Calculated properties

| formula | space group | theory | remark | formation energy per atom [eV/atom] |
|---|---|---|---|---|
| Sr4Pt | P2/m | GAM | - | -0.3 |
| LaRhSi | P4/nmm, No. 129 | PBEsol | - | -1.0 |
| AsFe4P3Ra2 | Amm2, No. 38 | r2SCAN+rVV10 | - | -0.6 |
| RuTi3 | Cmcm, No. 63 | PBEsol | - | -0.4 |
| GeNa2SnTe4 | Fmm2, No. 42 | PET-OMat-S (machine-learned potential) | - | -0.4 |
| IrMgPtTi | F-43m, No. 216 | r2SCAN+SOC | - | -0.8 |
| HNSr | I4mm, No. 107 | r2SCAN | - | -0.8 |
| C2Ta3 | P-3m1, No. 164 | vdW-DF3-opt2 | - | -0.6 |
| CaYRu2Si2 | P4mm | r2SCAN+SOC | - | -0.8 |
| AlGaTi | P-6m2, No. 187 | PET-OMAD-S (machine-learned potential) | - | -0.4 |
| AuCuGe2Sc2 | P3m1, No. 156 | AM05 | - | -0.7 |
| BaSnN2 | I-42d | PBEsol | - | -0.4 |
| Ge2S2Se4Zr | C2, No. 5 | rev-vdW-DF2 | doubtful: it includes the strain energy of another functional's geometry | -0.5 |
| As3GaIn4N2 | Imm2, No. 44 | PET-OMat-S (machine-learned potential) | - | -0.1 |
| HfMoTi2 | Immm, No. 71 | r2SCAN | - | -0.1 |
| F3O4PSn3 | R3, No. 146 | LDA | doubtful: it includes the strain energy of another functional's geometry | -2.2 |
| CaS3 | Aea2 | PET-OMAD-S (machine-learned potential) | - | -1.0 |
| CaCdS3Sr | C2/c, No. 15 | MACE-MPA-0+D3(BJ) (machine-learned potential) | - | -1.7 |
| CaSSn2SrTe3 | Pm, No. 6 | PBEsol | - | -1.0 |
| ordered AgSi0.5Sn0.5 | P4/mmm, No. 123 | PBEsol | - | 0.2 |
| AuRbS2Zn | Cmme, No. 67 | r2SCAN | - | -0.9 |
| BiCl2Sr2 | I4/mmm, No. 139 | r2SCAN | - | -1.9 |
| ClI3PbTl2 | Cm, No. 8 | AM05 | - | -0.8 |
| C3HfNbTa | P4mm, No. 99 | r2SCAN | - | -0.9 |
| InGa3P3Sb | R3m | vdW-DF-cx | doubtful: it includes the strain energy of another functional's geometry | -0.2 |
| Sn5SSe3Te | I4mm | SOGGA | - | -0.4 |
| SSc3Se | P2/m, No. 10 | SevenNet-0 (machine-learned potential) | - | -1.3 |
| In6N2PAs3 | P3m1 | r2SCAN+SOC | doubtful: it includes the strain energy of another functional's geometry | -0.1 |
| F6HfNb | Fm-3m, No. 225 | SevenNet-l3i5 (machine-learned potential) | - | -3.1 |
| Cu5Sn | C2/m | r2SCAN | - | 0.0 |
| Zr2SiN | R-3m | PET-OMAD-S (machine-learned potential) | - | -1.3 |
| Ba2CuMg | R3m, No. 160 | HSE06 | - | 0.0 |